DFT results

| crystal | space group | system | functional | result |
|---|---|---|---|---|
| KNiFe$_2$Br$_8$ | P1 | - | r2SCAN+U+rVV10 | heat of formation -0.85 eV per atom |
| La$_4$Ir$_2$Ag | R$\bar{3}$m | - | r2SCAN+rVV10 | Fermi-level density of states 0.73 per eV per atom |
| Rb$_3$Tl$_4$Cl$_8$ | C2/m | - | r2SCAN+rVV10 | electron band mass 18.00 m0 |
| Ti$_{12}$MoSn$_3$ | Pmmm | Sn-119 Moessbauer spectrometry | r2SCAN meta-GGA | mean isomer shift δ with respect to CaSnO$_3$ or SnO$_2$ 1.53 mm/s |
| KLiNpBr6 | P-31c | - | r2SCAN+rVV10 shifted to the HSE06 gap | n(0) 1.79; ion-clamped dielectric constant 3.22; refractive index at 589 nm 1.84; optical birefringence (λ → ∞) 0.019; refractive-index anisotropy at 589 nm 0.023; Abbe value 22 |
| Zr$_6$InGa | P4/mmm | - | r2SCAN meta-GGA | cell volume per atom 21.4 Å³ per atom |
| C$_9$H$_{12}$N$_8$ | P$\bar{1}$ | - | r2SCAN+rVV10 | heat of formation -0.08 eV per atom |
| Y$_5$Pd$_2$Bi | I4/mcm | - | r2SCAN meta-GGA | d$_{NN}$(Y–Pd) 2.99 angstrom; d$_{NN}$(Y–Bi) 3.33 angstrom |